Simulation summary

monoclinic Rb3LiPtO4 (space group #15) was studied in r2SCAN meta-GGA, where its net moment equals 0.00 μB per atom.
orthorhombic Ba3Cu2O4Cl2 (space group #51) was studied in r2SCAN meta-GGA, where its net moment equals 0.00 μB per atom.
monoclinic La2ScCrSe6 (space group #14) was studied in r2SCAN meta-GGA, where its net moment equals 0.30 μB per atom.
Within r2SCAN+rVV10, K2YUSe4 (space group P2/m) is found to have a net moment of 0.00 μB per atom.
Within r2SCAN+rVV10, C14H16CuN4O5 (space group P-1) is found to have a net moment of 0.00 μB per atom.
Within r2SCAN meta-GGA, monoclinic Lu5Co4Si14 (space group #14) is found to have a net moment of 0.05 μB per atom.
tetragonal CaLaMo2O8 (space group #82) was studied in r2SCAN+U, where its net moment equals 0.00 μB per atom.
Within r2SCAN meta-GGA, tetragonal LiPb2OsO6 (space group #87) is found to have a net moment of 0.00 μB per atom.
Within r2SCAN meta-GGA, trigonal MgRuF6 (space group #163) is found to have a net moment of 0.00 μB per atom.
Within r2SCAN+rVV10, Sr2Sb (space group P4/nmm) is found to have a net moment of 0.00 μB per atom.
orthorhombic Sc7Si2Te2 (space group #44) was studied in r2SCAN meta-GGA, where its net moment equals 0.00 μB per atom.
Within r2SCAN+rVV10, orthorhombic Cs2Mn3S4 (space group #72) is found to have a net moment of 0.00 μB per atom.
orthorhombic Ce2CuGe6 (space group #38) was studied in r2SCAN meta-GGA, where its net moment equals 0.10 μB per atom.
cubic La4Os6O19 (space group #197) was studied in r2SCAN meta-GGA, where its net moment equals 0.07 μB per atom.
Within r2SCAN meta-GGA, Ni6Zn2C (space group P4/mmm) is found to have a net moment of 0.00 μB per atom.
monoclinic FeTaSe3 (space group #11) was studied in r2SCAN+rVV10, where its net moment equals 0.00 μB per atom.
trigonal FeInF6 (space group #163) was studied in r2SCAN+U, where its net moment equals 0.00 μB per atom.
orthorhombic MnCrSb2O8 (space group #65) was studied in r2SCAN+U, where its net moment equals 0.00 μB per atom.
Y2MnNi9 (space group P4/mmm) was studied in r2SCAN meta-GGA, where its net moment equals 0.56 μB per atom.
V12PtSn3 (space group Pmmm) was studied in r2SCAN meta-GGA, where its net moment equals 0.00 μB per atom.
monoclinic Ca3Fe2Ni4 (space group #12) was studied in r2SCAN meta-GGA, where its net moment equals 0.00 μB per atom.
orthorhombic V2IrGa (space group #71) was studied in r2SCAN meta-GGA, where its net moment equals 0.00 μB per atom.
Within r2SCAN meta-GGA, Hf2FeCo2 (space group Immm) is found to have a net moment of 0.00 μB per atom.
Within r2SCAN meta-GGA, Ba4In3Sn (space group Pmm2) is found to have a net moment of 0.08 μB per atom.